{"formula": "CSe2", "sg": "P42/mnm", "xc": "r²SCAN+D3(BJ)", "elastic stiffness coefficient c33 [GPa]": 7.76, "elastic stiffness coefficient c44 [GPa]": 3.61, "Hill-averaged Poisson ratio": 0.325}
{"formula": "lanthanum scandium copper oxide LaScCu2O4", "sg": "P-3m1", "xc": "r²SCAN", "elastic stiffness coefficient c33 [GPa]": 279.9, "elastic stiffness coefficient c44 [GPa]": 12.27, "Hill-averaged Poisson ratio": 0.393, "polycrystalline longitudinal sound velocity [km s⁻¹]": 5.587, "polycrystalline transverse sound velocity [km s⁻¹]": 2.342, "Debye temperature ΘD from the average sound velocity [K]": 316.0}